DFT results

Within r2SCAN+rVV10, NaMnSb (P4/nmm) is found to have an atomic volume of 24 Å3/atom.
Within the learned potential PET-OMATPES, at its own relaxed structure and not DFT's, Y2Th2FeC3 (Immm) is found to have a V0 (MLIP-relaxed structure) of 19.57 Å3/atom, a MLIP formation energy (MLIP-relaxed structures) of -0.340 eV atom⁻¹ and a formation energy with respect to competing phases, with relaxations and energies from the same ML interatomic potential of 55 meV atom⁻¹.
Within r2SCAN+rVV10, averaged at 300 K, SrMg2N2 (P-3m1) is found to have an average hole effective mass of 1.27 m_e.
Within r2SCAN+D4, HgUO4 (R-3m) is found to have an enthalpy of formation of -2.3 eV atom⁻¹.